DFT results

1. C3 Ti5 V1 [C2/m]: r²SCAN ε′(633 nm) 5.3, imaginary part of the dielectric function at 633 nm 17
2. C10H24Br2GeP2 [C2/c]: r2SCAN+rVV10 ⟨q_Bader⟩(Ge) 0.67 e, ⟨q_Bader⟩(C) -0.38 e, ⟨q_Bader⟩(P) 1.70 e, ⟨q_Bader⟩(H) 0.04 e, ⟨q_Bader⟩(Br) -0.65 e